First-principles data

tetragonal SrTiO$_{3}$, Co-on-Ti substitution, charge 0, spin 1/2, about C1 symmetry, nucleus: O with 1 Ti at 1.93 Å, 1 Co at 1.94 Å and 4 Sr at 2.66 to 2.78 Å, 1.94 Å from the atom with the most spin by r2SCAN on HSE06 geometries (remark: some of the distortion may be the host's own; in a test radical the isotropic part was over 25% off the all-electron value) => isotropic ¹⁷O hyperfine coupling a -3.30 MHz, axial ¹⁷O hyperfine coupling b (A∥ = a + 2b) -4.71 MHz
hexagonal La2O3 (space group P-3m1), N on O's site next to a vacancy of La, charge -3, spin 1/2, on the O site with 6 La at a mean 2.73 Å, about C1 symmetry, nucleus: O with 4 La at 2.35 to 2.46 Å, 4.32 Å from the atom with the most spin by DD-PBE0 on HSE06 geometries => isotropic ¹⁷O hyperfine coupling a -0.67 MHz, axial ¹⁷O hyperfine coupling b (A∥ = a + 2b) -0.51 MHz, quadrupole coupling eQVzz/h of ¹⁷O -0.54 MHz, net spin on the atom (in its Voronoi cell) 0.003 electrons
monoclinic HfO$_{2}$, Lu-on-Hf substitution, charge +1, spin 1, about C1 symmetry, nucleus: O with 2 Hf at 2.10 to 2.27 Å and 1 Lu at 2.25 Å, 2.82 Å from the atom with the most spin by r2SCAN on HSE06 geometries (remark: a lower, rearranged state exists; in a test radical the isotropic part was over 25% off the all-electron value) => isotropic ¹⁷O hyperfine coupling a -41.0 MHz, axial ¹⁷O hyperfine coupling b (A∥ = a + 2b) -45.8 MHz
low quartz (SiO$_{2}$), Li-Al pair (Li$_{i}$–Al$_{Si}$), charge -1, spin 1/2, about C1 symmetry, nucleus: O with 2 Si at 1.60 to 1.63 Å, 3.63 Å from the atom with the most spin by DD-PBE0 on HSE06 geometries (remark: this charge is never the stable one) => isotropic ¹⁷O hyperfine coupling a -26.8 MHz, axial ¹⁷O hyperfine coupling b (A∥ = a + 2b) -4.16 MHz, quadrupole coupling eQVzz/h of ¹⁷O -5.44 MHz, net spin on the atom (in its Voronoi cell) 0.034 electrons
ordered Hf$_{0.5}$Zr$_{0.5}$O$_{2}$ (space group Pc, No. 7), H-Mg pair (H$_{i}$–Mg$_{Hf}$), polar orthorhombic phase, Hf and Zr in alternate (001) planes, charge 0, spin 1/2, about C1 symmetry, nucleus: O with 2 Hf at 2.02 to 2.22 Å and 1 Zr at 2.17 Å, 2.59 Å from the atom with the most spin by r2SCAN on HSE06 geometries (remark: this charge is never the stable one; in a test radical the isotropic part was over 25% off the all-electron value) => isotropic ¹⁷O hyperfine coupling a -18.4 MHz, axial ¹⁷O hyperfine coupling b (A∥ = a + 2b) -15.7 MHz
rutile TiO2 (space group P42/mnm), vacancy of O, charge 0, spin 1, about C1 symmetry, nucleus: O with 3 Ti at 1.75 to 2.03 Å, 7.2 Å from the atom with the most spin by HSE06 => isotropic ¹⁷O hyperfine coupling a 3.09 MHz, axial ¹⁷O hyperfine coupling b (A∥ = a + 2b) -1.21 MHz, quadrupole coupling eQVzz/h of ¹⁷O 1.42 MHz, field-gradient asymmetry η 0.56, net spin on the atom (in its Voronoi cell) 0.013 electrons, net s spin on the atom (in its PAW sphere) -0.001 electrons
zincite (ZnO), Na-Ag pair (Na$_{Zn}$–Ag$_{Zn}$), charge 0, spin 1, about Cs symmetry, nucleus: O with 3 Zn at 1.96 to 1.97 Å and 1 Ag at 2.13 Å, 2.13 Å from the atom with the most spin by HSE06 => isotropic ¹⁷O hyperfine coupling a -2.82 MHz, axial ¹⁷O hyperfine coupling b (A∥ = a + 2b) 3.97 MHz, quadrupole coupling eQVzz/h of ¹⁷O 1.58 MHz, field-gradient asymmetry η 0.38, net spin on the atom (in its Voronoi cell) 0.081 electrons, net s spin on the atom (in its PAW sphere) 0.001 electrons
zircon-type HfSiO$_{4}$, vacancy-Ti pair (V$_{Si}$–Ti$_{Hf}$), charge -3, spin 1/2, about Cs symmetry, nucleus: O with 2 Hf at 1.92 to 1.97 Å, 2.6 Å from the atom with the most spin by PBEsol on HSE06 geometries => isotropic ¹⁷O hyperfine coupling a -13.2 MHz, axial ¹⁷O hyperfine coupling b (A∥ = a + 2b) -7.99 MHz, quadrupole coupling eQVzz/h of ¹⁷O 1.62 MHz, net spin on the atom (in its Voronoi cell) 0.050 electrons
rutile GeO$_{2}$, Ga-Al pair (Ga$_{Ge}$–Al$_{Ge}$), charge -1, spin 1/2, about Cs symmetry, nucleus: O with 2 Ge at 1.86 to 1.87 Å and 1 Al at 1.88 Å, 2.67 Å from the atom with the most spin, mean of 2 alike by HSE06 => isotropic ¹⁷O hyperfine coupling a -2.95 MHz, axial ¹⁷O hyperfine coupling b (A∥ = a + 2b) -4.22 MHz, quadrupole coupling eQVzz/h of ¹⁷O 6.36 MHz, field-gradient asymmetry η 0.71, net spin on the atom (in its Voronoi cell) 0.021 electrons, net s spin on the atom (in its PAW sphere) 0.001 electrons
MgO (space group Fm$\bar{3}$m, No. 225), S-on-O substitution, charge +1, spin 1/2, about D2h symmetry, nucleus: O with 6 Mg at 2.11 to 2.18 Å, 2.92 Å from the atom with the most spin, mean of 2 alike by HSE06 => isotropic ¹⁷O hyperfine coupling a -20.2 MHz, axial ¹⁷O hyperfine coupling b (A∥ = a + 2b) -22.9 MHz, quadrupole coupling eQVzz/h of ¹⁷O -2.40 MHz, field-gradient asymmetry η 0.42, net spin on the atom (in its Voronoi cell) 0.139 electrons, net s spin on the atom (in its PAW sphere) 0.004 electrons
monoclinic ZrO2 (space group P21/c), vanadium (V, which isn't a vacancy) on Zr's site, charge 0, spin 1/2, about C1 symmetry, nucleus: O with 3 Zr at 2.07 to 2.17 Å, 2.69 Å from the atom with the most spin by HSE06 => isotropic ¹⁷O hyperfine coupling a -5.00 MHz, axial ¹⁷O hyperfine coupling b (A∥ = a + 2b) -1.33 MHz, quadrupole coupling eQVzz/h of ¹⁷O 1.69 MHz, field-gradient asymmetry η 0.36, net spin on the atom (in its Voronoi cell) 0.006 electrons, net s spin on the atom (in its PAW sphere) 0.001 electrons
alpha-Al$_{2}$O$_{3}$ (space group R$\bar{3}$c, No. 167), Ru in an interstitial position, charge 0, spin 1, about S6 symmetry, nucleus: O with 4 Al at 1.86 to 1.98 Å, 4.68 Å from the atom with the most spin, mean of 6 alike by r2SCAN on HSE06 geometries (remark: the ground state is unsure; in a test radical the isotropic part was over 25% off the all-electron value) => isotropic ¹⁷O hyperfine coupling a -1.93 MHz, axial ¹⁷O hyperfine coupling b (A∥ = a + 2b) -0.24 MHz